Calculated properties

SOGGA gives the PtAg$_{8}$ (001) surface (space group #139) (thickness t = 6.0 Å) (remark: doubtful: it includes the strain energy of another functional's geometry) a γ$_{surf}$ of 1.33 J/m².
HSE06 predicts that the ZrNb$_{2}$WN$_{4}$ (11$\bar{2}$0) surface (space group #156) (thickness t = 4.5 Å) (remark: doubtful: it includes the strain energy of another functional's geometry) has a γ$_{surf}$ of 2.33 J/m².
HSE12s predicts that the (11-20) surface of BaSrNCl (space group R3m) (3.9 Å film) (remark: doubtful: it includes the strain energy of another functional's geometry) has a γ$_{surf}$ of 0.37 J/m².
PBEsol+D3 predicts that the matlockite-type BaFI (100) surface (space group #129) (thickness t = 4.6 Å) has a γ$_{surf}$ of 0.40 J/m².